Compound, Space group, System, Theory, Remark, Surface energy σ [J/m²]
Y2SbTe, P4/mmm, "(110) surface, 15.3 Å film", r²SCAN+SOC, doubtful: it includes the strain energy of another functional's geometry, 0.51